[GGA-PBE] SnGe3 (P-4m2), neutral Ge-on-Sn antisite, 32-atom cell, Sn-rich: defect formation energy = -0.13 eV
[rVV10] orthorhombic PdSe2 (No. 61), neutral palladium-on-selenium antisite, Se-rich limit, 24-atom supercell: defect formation energy = 1.53 eV
[r2SCAN meta-GGA] In3GaP4 (Cm), neutral In vacancy (site 1 of 3), 32-atom cell, from the pure elements: defect formation energy = 4.38 eV
[WC] Al2PAs (R3m), neutral Al vacancy (next to 1 As and 3 P), 28-atom cell, from the pure elements (remark: doubtful: it includes the strain energy of another functional's geometry): defect formation energy = 4.93 eV
[r2SCAN meta-GGA] tetragonal KAgTe (No. 129), neutral tellurium-on-silver antisite, 24-atom supercell, referenced to the pure elements (remark: doubtful: it includes the strain energy of another functional's geometry): defect formation energy = 1.93 eV
[GGA-PBEsol] HfTh3Pd12 (P-3m1), neutral H interstitial, 32-atom cell, from the pure elements: defect formation energy = 0.48 eV
[r2SCAN meta-GGA] Be4Se3S (P-43m), neutral O interstitial, 64-atom cell, from the pure elements: defect formation energy = -0.28 eV
[PBE+D3(BJ)] trigonal WMoS3Te (No. 156), neutral tellurium-on-sulfur antisite (site 1 of 3), 24-atom supercell, referenced to the pure elements: defect formation energy = 1.25 eV
[r2SCAN meta-GGA] hexagonal MoAs (No. 194), neutral arsenic monovacancy, Mo-rich limit, 32-atom supercell: defect formation energy = 2.49 eV
[GGA-PBEsol] C15 CaAl2 (Fd-3m), neutral O interstitial, 24-atom cell, Al-rich: defect formation energy = -3.89 eV
[r2SCAN meta-GGA] monoclinic Sb2AsS2 (No. 12), neutral native arsenic interstitial, 30-atom supercell, referenced to the pure elements: defect formation energy = 2.44 eV
[GGA-PBEsol] fergusonite YNbO4 (C2/c), neutral Y-on-Nb antisite, 24-atom cell, from the pure elements: defect formation energy = 3.65 eV
[PW91] rhombohedral ordered Ga1.5Al0.5O3 (No. 146), neutral gallium monovacancy (site 3 of 3), 40-atom supercell, referenced to the pure elements (remark: doubtful: it includes the strain energy of another functional's geometry): defect formation energy = 9.02 eV
[PBEsol+D3(BJ)] NaCl-type CaSe, neutral lithium interstitial, Se-rich limit, 32-atom supercell (remark: doubtful: it includes the strain energy of another functional's geometry): defect formation energy = 0.60 eV
[PBE+D3(BJ)] monoclinic BiSbO4 (No. 15), neutral bismuth-on-antimony antisite, 36-atom supercell, referenced to the pure elements (remark: doubtful: it includes the strain energy of another functional's geometry): defect formation energy = 1.51 eV
[DFT-LDA] hexagonal TiMoS2Se2 (No. 187), neutral selenium-on-sulfur antisite, 24-atom supercell, referenced to the pure elements (remark: doubtful: it includes the strain energy of another functional's geometry): defect formation energy = 0.51 eV
[r2SCAN meta-GGA] Zr5Al2C3 (C2/m), neutral B interstitial, 30-atom cell, from the pure elements (remark: doubtful: it includes the strain energy of another functional's geometry): defect formation energy = -0.21 eV
[PBE+D3] orthorhombic Na3Ag2Cl5 (No. 71), neutral silver monovacancy, 30-atom supercell, referenced to the pure elements (remark: doubtful: it includes the strain energy of another functional's geometry): defect formation energy = 0.93 eV
[GGA-PBEsol] rutile GeO2 (P42/mnm), neutral Li interstitial, 24-atom cell, O-rich: defect formation energy = 0.44 eV
[r2SCAN meta-GGA] cuprite Cu2O, neutral oxygen monovacancy, O-rich limit, 24-atom supercell: defect formation energy = 2.55 eV
[r2SCAN meta-GGA] rhombohedral Li4CaMgSi2 (No. 160), neutral calcium-on-lithium antisite (next to 3 Li and 3 Si), 32-atom supercell, referenced to the pure elements (remark: doubtful: it includes the strain energy of another functional's geometry): defect formation energy = 0.48 eV
[GGA-PBE] orthorhombic Ga3Al2P4As (No. 44), neutral aluminum-on-phosphorus antisite (next to 3 Al and 1 Ga), 30-atom supercell, referenced to the pure elements: defect formation energy = 3.87 eV
[SevenNet-l3i5 (machine-learned potential)] triclinic In2Ga8As5Sb5 (No. 1), neutral arsenic monovacancy (site 5 of 5), 40-atom supercell, referenced to the pure elements: defect formation energy = 1.74 eV
[GGA-PBE] trigonal Cd2Zn2S3Se (No. 156), neutral native cadmium interstitial, 32-atom supercell, referenced to the pure elements (remark: doubtful: it includes the strain energy of another functional's geometry): defect formation energy = 2.71 eV